Crystal, Symmetry, Functional, N(E) within ~0.2 eV of E_F [states/eV per atom]
InZnF6, "R-3, #148", MGGAC, 0.970